First-principles data

zinc-blende CdSe, (1 1 0) slab, 12.9 Å film by HSE06@PBE -> CBM depth below vacuum 4.3 eV; vs lab value: CdSe (hexagonal, P63mc): electron affinity 4.95 eV